We ran r2SCAN on rhombohedral LuScB2O6 (R-3) (lattice fixed to that of LuAlB2O6) and found that its calculated smallest direct gap is 5.361 eV.

We ran PBEsol on monoclinic Ag2Au2SnPbO4 (C2) and found that its shear modulus (Hill average) is 15.87 GPa, its Young's modulus (Hill average) is 43.74 GPa, its highest zone-centre vibration of the computed cell is 535.6 cm⁻¹, its energy of mixing from AgAuPbO2 and AgAuSnO2 in the C2/c structure is -3.636 meV/atom, its Poisson's ratio (Hill average) is 0.379 and its longitudinal speed of sound in a polycrystal is 2.860 km/s.

When tetragonal NbRu4Zn2Ge (P4/mmm) is calculated with HSE06, the volume is 14 Å³/atom.

We ran PET-OMAD-S+D3(BJ) (machine-learned potential) on monoclinic GaBr (C2/m) (remark: without LO-TO splitting) and found that its highest zone-center phonon frequency is 321 cm-1.